First-principles data

crystal	space group	case	method	remark	result
Pt3Ni5	No. 65	gold dopant on a platinum site (Au_Pt) (next to 8 Ni and 4 Pt), 1 out of 12	PET-OMat-S (machine-learned potential)	-	substitution energy E_sub 0.52 eV
LaPd2F8	C2/m	Ag substituting for Pd, 1 in 6	HSE06	doubtful: a missing or small moment may come from starting with too little spin, or none	DOS within ~0.4 eV of EF 0.163 states/eV per atom
Sc2S3	-	Bi substituting for S (3-fold site) in a sheet, 1 in 21	LDA	doubtful: it includes the strain energy of another functional's geometry	substitution energy E_sub 3.98 eV
La3Al5SnO14	P321	-	HSE06	-	density ρ 5.091 g/cc; mean nearest-neighbour distance 1.860 Å; a 8.168 Å; lattice parameter c 5.048 Å; mean bond length at the Al site for 4-fold coordination 1.767 Å